First-principles data

a (11-20)-oriented rhombohedral CoAgCu5 surface (#160) (thickness t = 6.5 Å) was studied in LDA (remark: doubtful: it includes the strain energy of another functional's geometry), where its surface formation energy equals 2.15 J/m2.
a (10-10)-oriented trigonal MgYAl4 surface (#164) (thickness t = 4.8 Å) was studied in r2SCAN+rVV10+SOC (remark: doubtful: it includes the strain energy of another functional's geometry), where its surface formation energy equals 1.16 J/m2.
Within LDA, a (001)-oriented MnP-type NiSi surface (#62) (thickness t = 13.8 Å) (remark: doubtful: it includes the strain energy of another functional's geometry) is found to have a surface formation energy of 2.25 J/m2.
Within r2SCAN, a (100)-oriented orthorhombic Ca2MgPd2 surface (#71) (thickness t = 6.5 Å) is found to have a surface formation energy of 0.97 J/m2.
Within HSE03, a (10-10)-oriented hexagonal Ni2Si surface (#189) (thickness t = 22.1 Å) (remark: doubtful: it includes the strain energy of another functional's geometry) is found to have a surface formation energy of 2.24 J/m2.
a (10-10)-oriented hexagonal Y3MnAl3Ge2 surface (#189) (thickness t = 6.0 Å) was studied in HSE06 (remark: not the ground state; doubtful: it includes the strain energy of another functional's geometry), where its surface formation energy equals 1.28 J/m2.
Within r2SCAN, a (100)-oriented tetragonal BaCuSn surface (#129) (thickness t = 4.7 Å) is found to have a surface formation energy of 0.60 J/m2.
a (110)-oriented orthorhombic Pd4Ag surface (#71) (thickness t = 9.0 Å) was studied in r2SCAN, where its surface formation energy equals 1.40 J/m2.
Within HSE03, the (010) surface of Nb11Mo (Cmmm) (13.8 Å film) (remark: doubtful: it includes the strain energy of another functional's geometry) is found to have a surface formation energy of 2.28 J/m2.
Within BEEF-vdW, a (110)-oriented tetragonal ordered CuS0.5Te0.5 surface (#122) (thickness t = 7.7 Å) is found to have a surface formation energy of 0.36 J/m2.
Within r2SCAN+rVV10, a (101)-oriented tetragonal BaCaPb surface (#129) (thickness t = 8.9 Å) (remark: doubtful: it includes the strain energy of another functional's geometry) is found to have a surface formation energy of 0.90 J/m2.
a (11-20)-oriented hexagonal Nb4AuAlC2 surface (#187) (thickness t = 7.8 Å) was studied in PBEsol, where its surface formation energy equals 2.76 J/m2.
The (11-20) surface of RuIr3 (R-3m) (5.4 Å film) was studied in TM (remark: doubtful: it includes the strain energy of another functional's geometry), where its surface formation energy equals 3.68 J/m2.
a (110)-oriented orthorhombic MoPt surface (#51) (thickness t = 5.8 Å) was studied in MACE-MPA-0 (machine-learned potential), where its surface formation energy equals 2.50 J/m2.
a (100)-oriented tetragonal HfNbSn surface (#139) (thickness t = 4.0 Å) was studied in r2SCAN, where its surface formation energy equals 1.97 J/m2.
a (11-20)-oriented trigonal PdNiAuIn2 surface (#156) (thickness t = 6.5 Å) was studied in r2SCAN+rVV10, where its surface formation energy equals 1.28 J/m2.